First-principles data

- Li2CdSnS4 (Pmn21): AMSET without the carriers' screening of phonons (r²SCAN's bands fitted to HSE06's, with spin-orbit coupling) AMSET-calculated mobility at room temperature for a hole concentration of 10¹⁹ cm⁻³ 5 cm²/(V s)
- wurtzite-stannite CZGeS: AMSET without the carriers' screening of phonons (r²SCAN's bands fitted to HSE06's, with spin-orbit coupling) AMSET-calculated mobility at room temperature for a hole concentration of 10¹⁹ cm⁻³ 29 cm²/(V s)
- wurtz-stannite Cu2HgSiS4: AMSET without the carriers' screening of phonons (r²SCAN's bands fitted to HSE06's, with spin-orbit coupling) AMSET-calculated mobility at room temperature for a hole concentration of 10¹⁹ cm⁻³ 12 cm²/(V s)